With r²SCAN+D3(BJ), we obtain for CrB-type YGe a density of states within about 0.4 eV of the Fermi level of 0.466 states/eV per atom.

Calculations on intermetallic HfFePt2 (P4/mmm, no. 123) with r2SCAN meta-GGA yield a lattice constant a of 3.952 Å, a lattice constant c of 3.953 Å, a density of 16.80 g/cm³, a mean distance to the nearest neighbour of 2.794 Å and a mean distance from Fe to its 12 nearest neighbours of 2.795 Å.

With DFT-LDA, we obtain for the strontium osmium oxide SrOs2O6 (P-31m, no. 162) ((0001)-plane biaxial strain: +1%) a lowest optical phonon at the zone centre (negative if imaginary) of 98.70 cm⁻¹.

With DFT-LDA, we obtain for SrZnBiH (P3m1) a theoretical band gap of 0.70 eV.

With r²SCAN+D3(BJ), we obtain for AsO (P-1, no. 2) a density of states within about 0.4 eV of the Fermi level of 0.069 states/eV per atom and a highest zone-centre vibration of the computed cell of 608.6 cm⁻¹.

With DFT (PBEsol), we obtain for CsRbGeBr3Cl (I4mm) (remark: doubtful) a mean electronic relative permittivity of 5.254 and a long-wavelength refractive index (mean over directions) of 2.292.

With DFT (PBEsol), we obtain for CsK3H4O4 (P1) (remark: doubtful) a hole mass (harmonic mean over directions) of 2.594 m_e.

Calculations on the tantalum niobium carbide TaNbC (P31m, no. 157) with DFT (PBEsol) yield a lowest optical phonon at the zone centre (negative if imaginary) of 125.2 cm⁻¹, a resistivity from phonons at 300 K (in the basal plane) of 36.29 μΩ cm, a resistivity from phonons at 300 K (along c) of 26.68 μΩ cm, an electron-phonon coupling constant λ of 0.288 and an electrons' mean free path at 300 K of 6.537 nm.